Simulation summary

reaction Ni(dmap)2* → Ni(dmap)* + dmap* on Al-terminated NiAl(100), dmap: 1-dimethylamino-2-propoxide | r2SCAN+rVV10//rev-vdW-DF2 (remark: this method puts whole depositions too far uphill; a bond is so stretched that an adsorbate may be little more than its pieces) | surface reaction energy ΔE, each adsorbate in its own cell -0.75 eV
CH3OH* dissociation into CH3* and OH* on the Si/Ti-terminated Ti5Si3(0001) surface | rev-vdW-DF2 (remark: not checked against measurements; the program warned about an electronic state) | surface reaction energy ΔE, each adsorbate in its own cell -3.23 eV
dissociation of adsorbed SiCl2I into adsorbed SiClI and Cl on Mo/Si-terminated tetragonal MoSi2(110) | r2SCAN+rVV10//rev-vdW-DF2 (remark: not checked against measurements) | surface reaction energy ΔE, each adsorbate in its own cell -0.16 eV
MoOCl4(a) → MoCl4(a) + O(a) on the Mo(321) surface with a preadsorbed chlorine density of 7.2 atoms/nm², in-plane cell area 1.11 nm² | RPBE//rev-vdW-DF2 (remark: this method puts whole depositions too far uphill; an adsorbed state may be short-lived; it may split as it lands; the layer rearranges into a higher form than its reference, and a lower one may exist) | surface reaction energy ΔE, each adsorbate in its own cell -1.06 eV
step HCOOH* → CHOH* + O* on p-cymene-precovered Ru(10-15) (0.6 p-cymene/nm²), 1.69 nm² cell, cymene: p-cymene | r2SCAN+rVV10//rev-vdW-DF2 (remark: not checked against measurements; an adsorbed state may be short-lived; the search may have missed a lower arrangement of the layer) | surface reaction energy ΔE, each adsorbate in its own cell -0.50 eV
the reaction Hf(N(CH3)2)3(NH)* → Hf(N(CH3)2)2(NH)* + N(CH3)2* on Hf/N-terminated HfN(100) | r2SCAN+rVV10//rev-vdW-DF2 (remark: this method puts whole depositions too far uphill) | surface reaction energy ΔE, each adsorbate in its own cell 0.40 eV
the reaction CH2NHC* → CHNHC* + H* on Co/Si-terminated CoSi2(110) | r2SCAN+rVV10//rev-vdW-DF2 (remark: not checked against measurements) | surface reaction energy ΔE, each adsorbate in its own cell -0.10 eV
(OH + H)/Si(100)-(2×1) at one pair per dimer with all OH along the same edge of the row, reaction O-H* + O-GaMe2* → (O)2GaMe* + CH4 (later ligand exchange; following O-H* + GaMe3 → O-GaMe2* + CH4; the grafted Ga is bonded to one O and one OH of the surface), in-plane supercell area of 1.18 nm² | RPBE//r2SCAN+rVV10 (remark: not checked against measurements) | energy of the separated products relative to the initial state -0.51 eV | energy change to the adsorbed products, before desorption -0.41 eV | energy cost of releasing the product molecule from the surface into the gas phase -0.10 eV
SiHCl3* → SiHCl2* + Cl* on a RuSi(110) slab (CsCl type, Ru/Si-terminated) with a preadsorbed Cl coverage of 7.2 nm⁻², in-plane cell area 0.97 nm² | r2SCAN+rVV10//rev-vdW-DF2 (remark: not checked against measurements; the layer rearranges into a higher form than its reference, and a lower one may exist; an adsorbed state may be short-lived) | surface reaction energy ΔE, each adsorbate in its own cell 0.34 eV
Al(CH3)2F* → Al(CH3)F* + CH3* on D0₂₃ ZrAl3(110) (Al-terminated) | optB88-vdW//rev-vdW-DF2 (remark: this method puts whole depositions too far uphill) | surface reaction energy ΔE, each adsorbate in its own cell -0.03 eV
hydroxylated bixbyite In2O3(111), with 3.4 bridging OH per nm², reaction OH* + AcOH → OAc* + H2O (surface group's replacement), 1.78 nm² cell | rev-vdW-DF2//r2SCAN+rVV10 (remark: not checked against measurements) | reaction energy from separated reactants to separated products, best site found -0.75 eV
reaction O2* → 2 O* on Al/Cu-terminated η2-CuAl(001) (axes b < c < a) | r2SCAN+rVV10//rev-vdW-DF2 (remark: not checked against measurements) | surface reaction energy ΔE, each adsorbate in its own cell -3.99 eV
conversion of adsorbed Si2H6 to adsorbed SiH3SiH2 plus adsorbed hydrogen on Rh(111) covered beforehand by 1.3 hfac per nm², 1.57 nm² cell, hfac: hexafluoroacetylacetonate | optB88-vdW//rev-vdW-DF2 (remark: not checked against measurements; it may split as it lands) | surface reaction energy ΔE, each adsorbate in its own cell -2.74 eV
decomposition of adsorbed SiBr3CH3 to adsorbed SiBr2CH3 and adsorbed Br on silicon-terminated HfSi(210) (indexed with b < c < a) | RPBE//rev-vdW-DF2 (remark: not checked against measurements) | surface reaction energy ΔE, each adsorbate in its own cell -1.70 eV
cyclo[CH(O)CHCHCHCH]* → C5H5* + O* on the Ir(100) surface | r2SCAN+rVV10//rev-vdW-DF2 (remark: not checked against measurements) | surface reaction energy ΔE, each adsorbate in its own cell -0.75 eV
RuAl(110) with 4.0 Cl per nm² on its terrace, etch step *RuCl2 + *Cl → RuCl3(g) (the Ru is an adatom, and takes Cl from the terrace), surface area of 1.00 nm² per cell | r2SCAN+rVV10 (remark: not checked against measurements; r2SCAN+rVV10's magnetism here may be an artefact) | reaction energy with the products still adsorbed 0.87 eV | reaction energy to the most stable adsorbed product state found 0.51 eV